Computed values

Q: What does r²SCAN-D4//ωB97X-D3(BJ) give for the product complex of the gas-phase ligand exchange Ga(CH3)3 + SiH2I2 → Ga(CH3)2I + SiH2ICH3 (singlet) (remark: not checked against measurements)?
A: The enthalpy minus the summed enthalpies of the isolated reactants, all at 298 K is -118.4 kJ mol⁻¹.

Task: estimate the r²SCAN+rVV10 result for Ca adatom on free-standing graphene with a tetravacancy (one C and its three nearest neighbours removed) (remark: not checked against measurements; leaving the opening costs more).
Answer: energy barrier for passing through the monolayer from the landing site 0.73 eV

Q: What does r2SCAN meta-GGA give for an O atom (bonded to 1 In and 3 Zn; 3.73 Å from the defect) at an O vacancy holding two H (charge 0; as two H on metals; the missing O was bonded to 3 In and 1 Zn; nearest metals In at 2.1 Å, Zn at 2.1 Å, In at 2.2 Å, In at 2.6 Å and Zn at 2.9 Å) in amorphous In-Zn oxide (In:Zn = 1:3) (remark: such values missed their lab check; a learned potential made the glass)?
A: The C_Q(¹⁷O) is -3.25 MHz and the η (EFG) is 0.62.

Q: What does PBE0-D3(BJ)/SMD//B3LYP-D4 give for the rupture of the Si–O bond of the HSQ model compound SiH$_{3}$–OSiH$_{3}$ by the HF$_{2}$⁻ anion in aqueous media (plus 3 explicit H2O, etchant conc. 1 M, proceeding associatively) (remark: this method missed its lab check)?
A: The complexation free energy at 25 °C (reactant complex minus separated reactants) is 34.0 kJ mol⁻¹, the G$_{rel}$ of the 1st TS (Si–F formation with 2-fold H transfer, 25 °C, separated reactants as reference) is 64.8 kJ mol⁻¹, the ΔG of the adduct intermediate with respect to the separate reactants at 25 °C is 34.0 kJ mol⁻¹, the ΔG$_{TS2}$ (Si-O breaking + 2 H transfers, T = 25 °C, relative to the free reactants) is 42.2 kJ mol⁻¹ and the relative Gibbs energy of the post-reaction complex (25 °C, separated reactants as zero) is 12.3 kJ mol⁻¹.

Task: estimate the ωB97M-V//ωB97X-D3(BJ) result for the gas-phase electron-impact dissociative ionization TiClBr$_{3}$ + e⁻ → Br⁺ + TiClBr$_{2}$ + 2e⁻ (remark: not checked against measurements; unsure, as CCSD(T) disagrees).
Answer: reaction threshold energy from thermochemistry at 0 K 14.55 eV

Q: What does DD-r²SCAN give for a N interstitial defect ($\mathrm{N_{i}}$) in InGaZnO$_{4}$ (P2/m) (cation-ordered structure, total magnetic moment 0 μB for q = +5 and 1 μB for q = +4) (remark: a lower electronic state was found; one charge is never the lowest (negative U); an unsure charge correction; such values missed their lab check)?
A: The relaxation energy in charge state +5, from the equilibrium geometry of charge state +4 is 1.86 eV, the electron–phonon coupling strength (Huang–Rhys factor) in charge state +5, from the geometry of charge state +4 is 56, the effective phonon energy at charge +5, +5/+4 configuration coordinate is 31 meV, the relaxation energy in charge state +4, from the equilibrium geometry of charge state +5 is 1.66 eV, the electron–phonon coupling strength (Huang–Rhys factor) in charge state +4, from the geometry of charge state +5 is 47 and the effective phonon energy at charge +4, +5/+4 configuration coordinate is 32 meV.

Task: estimate the r²SCAN+rVV10 with PBEsol's Born charges and ε∞ result for the perovskite modification of NaTaO$_{3}$ ((001) film at -3% biaxial strain, space group Pna21, pseudocubic axes a ≤ b, single domain at 0 K and fixed strain) (remark: this method missed its lab check; the cell is polar, so this may be a frozen ferroelectric's response; the soft mode is very sensitive to the pseudopotentials).
Answer: smallest eigenvalue of the static dielectric tensor 48.0, middle principal value of the diagonalised static permittivity tensor 51.1 and static dielectric constant κ along the highest-permittivity principal axis 171

Q: What does r²SCAN+rVV10 give for H$_{2}$O adsorbed on the clean m-HfO$_{2}$($\bar{1}$11) surface (molecular adsorption, coverage 0.76 nm⁻²) (remark: at best metastable, as a reacted form is lower in r2SCAN+rVV10)?
A: The binding energy to the surface (negative if bound) is -1.45 eV.

Q: What does r²SCAN ΔSCF on HSE06 geometries give for a Si atom (bonded to 1 O at 1.64 Å and 3 Si at 2.32 to 2.43 Å; 0.6 Å into the Si0.5Ge0.5 from the Si0.5Ge0.5/SiO2 interface at the channel's lower face) in a stack of HfO2/SiO2 on Si0.5Ge0.5(001) strained to Si (remark: atoms' shifts narrowly missed their lab check; one small model of the interface; the alloy is an ordered stand-in; the frozen core made Si's shifts 12% too large in test molecules)?
A: The ΔE$_{B}$(Si 2p) referenced to the average line position inside the Si$_{0.5}$Ge$_{0.5}$ is 0.88 eV.

Q: What does transition-state theory on r²SCAN+rVV10 give for the reaction O-H* + SiMe3Cl → O-SiMe2Cl* + CH4 (first ligand exchange) on α-cristobalite SiO2(101) with 4.9 single silanols per nm² (1.63 nm² cell) (remark: this method missed its lab check on barriers; a lower path may exist; other bonds change too)?
A: The log10(rate/s⁻¹) per free site from the gas at 1 Torr, 100 °C is -17.6, the log10(rate/s⁻¹) per free site from the gas at 1 Torr, 200 °C is -13.8, the log10(rate/s⁻¹) per free site from the gas at 1 Torr, 300 °C is -11.3, the log10(rate/s⁻¹) per free site from the gas at 1 Torr, 400 °C is -9.5, the log10 of the surface reaction rate constant in s⁻¹, starting from the adsorbed state, at 100 °C is -12.4 and the log10 of the surface reaction rate constant in s⁻¹, starting from the adsorbed state, at 200 °C is -7.3.

Q: What does HSE06 on r²SCAN geometries give for an H atom (neighbours Zn at 1.54 Å (which has 3 O), Ga at 2.05 Å (5 O); nearest O at 2.33 and 2.46 Å) at interstitial H (charge -1; as H on metal; nearest metals Zn at 1.5 Å, Ga at 2.1 Å, In at 2.6 Å, In at 3.2 Å and Ga at 3.5 Å) in amorphous In-Ga-Zn oxide (In:Ga:Zn = 2:1:1) (remark: such values missed their lab check, which had only other elements; a learned potential made the glass; usually not the lowest form at this charge)?
A: The C_Q(²H) is 0.076 MHz and the η (EFG) is 0.28.

Task: estimate the PBE0-D3(BJ)//ωB97X-D3(BJ) result for the dissociative attachment of a free electron to SnHI$_{3}$ (gas phase, products SnI$_{3}$⁻ and H) (remark: not checked against measurements).
Answer: reaction threshold energy from thermochemistry at 0 K -1.28 eV

Task: estimate the transition-state theory on r²SCAN+rVV10 with PBEsol's prefactor result for a single Rh adatom at a B step (with a triangular microfacet), with Zn in every second site of its edge, of Rh(111) (remark: this method missed its lab check on barriers; the adatom is metastable, as it's lower once it enters or rearranges the surface; the slab's magnetism may be an artefact; the added element's arrangement is assumed).
Answer: hopping rate per path for step descent at 25 °C 0.0014 s⁻¹, hopping rate per path for step descent at 100 °C 1.5 s⁻¹, hopping rate per path for step descent at 250 °C 4400 s⁻¹ and hopping rate per path for step descent at 400 °C 360000 s⁻¹

Task: estimate the r2SCAN meta-GGA result for N on O's site in amorphous In-Ga-Zn oxide (In:Ga:Zn = 1:1:4) (remark: a learned potential made the glass; not checked against measurements, and a related check on crystals missed; a single hole may be bound too weakly).
Answer: std. dev. of the charge-state transition level ε(+1/0) over sites 0.34 eV, std. dev. of the charge-state transition level ε(0/-1) over sites 0.29 eV, SD over sites of the (+1/0) CTL above the VBM 0.31 eV and SD over sites of the (0/-1) CTL above the VBM 0.31 eV

Q: What does rev-vdW-DF2 give for an ordered monolayer of the phosphonic acid C11H25O3P (R-PO(OH)2 → RPO3H* + ½ H2, R = undecyl) on clean cobalt (0001) surface (grafting density 3.81 molecules/nm², 1 per simulation cell) (remark: this kind of calculation missed its lab check)?
A: The adlayer thickness from the outermost atom of the uncoated surface to that of the adsorbates, disregarding hydrogen is 11.8 Å.

Task: estimate the r²SCAN + spin-orbit coupling result for W3Ni2N (P4132) (r2SCAN structure).
Answer: ρ₀λ product (constant mean free path approximation) 43.0 ×10⁻¹⁶ Ω m²

Q: What does r²SCAN-D4//ωB97X-D3(BJ) give for the gas-phase dissociative ionization e⁻ + BCl3(OMe2) → BCl3⁺ + Me2O + 2 e⁻ (remark: not checked against measurements)?
A: The reaction threshold energy from thermochemistry at 0 K is 11.60 eV.

Task: estimate the BEEF-vdW on rescaled rev-vdW-DF2 geometries result for one Al atom filling a single Mo vacancy 0.6 Å beneath the Si-terminated (110) facet of Mo$_{3}$Si (remark: the same calculation in rev-vdW-DF2 missed its lab check on pure metals).
Answer: E$_{sub}$ (Al replacing Mo, solid Al and Mo as references) 0.25 eV and segregation energy E$_{seg}$ with respect to the same type of site at a depth of 4.1 Å (negative if this site is favoured) -0.46 eV

Q: What does RPBE//r²SCAN+rVV10 give for the reaction O-H* + SiMe3(NMe2) → O-SiMe3* + HNMe2 (SiMe3(NMe2) = (dimethylamino)trimethylsilane) on model Ru native oxide: disordered RuO$_{2}$ overlayer on Ru(0001), 3.8 OH per nm² (1.57 nm² supercell) (remark: r2SCAN+rVV10 missed its lab check on barriers; a structure isn't fully relaxed; includes a change of the surface's moments; includes a rearrangement of the surface; its electronic state is in doubt; one patch of a glass that a learned potential made; other bonds change too)?
A: The activation energy from the adsorbed state is 0.97 eV.

Task: estimate the DFT (PBEsol) result for wurtzite-structure GaN with 33.3% of its cation sites occupied by In ((0001) film, biaxial strain ε = 0%, one Ga$_{32}$In$_{16}$N$_{48}$ quasirandom cell, no domain walls) (remark: the same calculation in r2SCAN+rVV10 missed its lab check).
Answer: effective thin-film piezoelectric coefficient d$_{33}$,f (substrate-clamped, along the surface normal) 2.92 pm/V

Task: estimate the r²SCAN+rVV10 result for wurtzite-structure GaN with 33.3% of its cation sites occupied by Yb (unstressed, one Ga$_{32}$Yb$_{16}$N$_{48}$ SQS, uniform polarity inversion across the flat-layer hexagonal state) (remark: not checked against measurements).
Answer: energy barrier for polarization reversal 238.7 meV per formula unit, energy of the switched state relative to the initial state, with the dopant sites unchanged 1.3 meV per formula unit and P$_{s}$ = ΔP/2 along the c axis 109.4 μC cm⁻²

Task: estimate the rev-vdW-DF2//r²SCAN+rVV10 result for the reaction HF(g) → F(surface) + 1/2 H2(g) on bare TiN(100) following fluorine adsorption, 5.6 × 10¹⁴ cm⁻² F added (0.71 nm² surface cell) (remark: not checked against measurements).
Answer: mean differential reaction energy over the range from zero to this coverage -1.50 eV

Task: estimate the PBE0-D3(BJ) on r²SCAN+rVV10 geometries result for the reaction Si-C + NH3 → Si-NH2 + H-C of one molecule with one Si-C bond in Si$_{32}$C$_{16}$O$_{48}$H$_{32}$ supercell representing OSG (SiCOH) with one CH$_{2}$ bridge per three oxygen bridges (at a typical Si–C linkage of 1.87 Å, target Si bonded to 2 O and 2 C, leaving C to 2 H and 2 Si, with Si–C–X angles of 108°, 108° and 120°) (remark: barely checked against measurements; the glass is a bond-switching model; probably about 0.2 eV too low, to judge by coupled cluster on molecules).
Answer: barrier height ΔE‡ relative to the infinitely separated molecule and glass 2.43 eV and activation barrier ΔE‡ referenced to the molecule's most stable precursor state at the bond 2.67 eV

Task: estimate the RPBE//rev-vdW-DF2 result for *OOH → *O$_{2}$ + *H over W(110) (remark: only an estimate, as no saddle converged).
Answer: activation energy from the adsorbed reactant 0.17 eV

Q: What does rev-vdW-DF2 give for Ru in place of one Si atom 0.4 Å below the Si-terminated NbSi2(10-12) surface (remark: this method missed its lab check on pure metals)?
A: The E$_{sub}$ (Ru replacing Si, solid Ru and Si as references) is 1.61 eV and the segregation energy E$_{seg}$ with respect to the same type of site at a depth of 4.1 Å (negative if this site is favoured) is -0.26 eV.

Q: What does optB86b-vdW on r²SCAN geometries give for W incorporated on the Mo sublattice ($\mathrm{W_{Mo}}$) in MoN (Pnma) (remark: not checked against measurements; the perfect host can distort, which makes this less sure)?
A: The E$_{sol}$(W), μ_W = E$_{bulk}$(W), μ_Mo = E$_{bulk}$(Mo) is 0.36 eV.

Q: What does ωB97M-V//ωB97X-D3(BJ) give for gaseous MoPhF4 (name: tetrafluoro(phenyl)molybdenum) (remark: not checked against measurements; a ground state's spin is unsure)?
A: The adiabatic ionization energy (rearranged cation) is 8.57 eV.

Task: estimate the r2SCAN meta-GGA result for a single F-for-O substitution in an amorphous oxide with cation composition In:Ga:Zn = 4:2:3 (charge +1, as a fluoride ion, with F bonded to Zn at 2.03 Å, Zn at 2.12 Å, Zn at 2.23 Å, In at 2.47 Å) (remark: a learned potential made the glass).
Answer: harmonic wavenumber of the highest localised defect vibration (host immobilised) 302 cm^-1 and Bader effective charge of that F -0.80 e

Task: estimate the HSE06 on r²SCAN geometries result for a Ga atom (bonded to 4 O; 2.92 Å from the defect) at an O vacancy holding one H (charge +1; as H on metal; the missing O was bonded to 1 In, 2 Ga and 1 Zn; nearest metals Ga at 1.8 Å, Zn at 1.9 Å, In at 2.6 Å, Ga at 2.9 Å and Ga at 3.3 Å) in a-InGaZnO (In:Ga:Zn = 1:3:6) (remark: such values missed their lab check; a learned potential made the glass; includes a lasting rearrangement of the glass).
Answer: ⁷¹Ga quadrupole coupling constant (C_Q) 20.9 MHz

Task: estimate the HSE06-D3(BJ)//r²SCAN+rVV10 with a ωB97M-V cluster correction result for the reaction N-SiH2Cl* + NH2 → N-SiHCl* + NH3 (hydrogen abstraction by a radical; following N-H* + SiH2Cl2 → N-SiH2Cl* + HCl; the grafted Si is bonded to one NH of the surface) on β-Si$_{3}$N$_{4}$(0001) terminated with 6.0 NH$_{2}$ and 6.0 NH groups per nm² (1.50 nm² supercell) (remark: not checked against measurements).
Answer: net energy change from isolated reactants to isolated products -0.78 eV, reaction energy ΔE from non-interacting reactants to adsorbed products, desorption not included -0.99 eV and ΔE$_{des}$ (gaseous product) 0.21 eV

Task: estimate the B2GP-PLYP-D3(BJ)//ωB97X-D3(BJ) result for gaseous GeMe3(tBu) (name: (tert-butyl)trimethylgermane) (remark: not checked against measurements).
Answer: vertical ionisation energy (VIE) 8.97 eV and adiabatic ionisation energy 8.00 eV

Q: What does LAK ΔSCF on r²SCAN geometries give for an O atom (neighbours Zn at 1.97 Å (which has 3 O), Zn at 2.00 Å (4 O), Zn at 2.09 Å (4 O), In at 2.10 Å (5 O); 2.43 Å from the defect) at an O vacancy (charge 0; the missing O was bonded to 2 In and 2 Zn; nearest metals Zn at 1.7 Å, In at 2.0 Å, Zn at 2.3 Å, In at 2.5 Å and In at 3.2 Å) in a-InGaZnO (In:Ga:Zn = 3:1:2) (remark: not checked against measurements; a learned potential made the glass; it may ionize in a larger cell)?
A: The O 1s core-level binding energy shift relative to the O average in the defect-free film is 0.24 eV.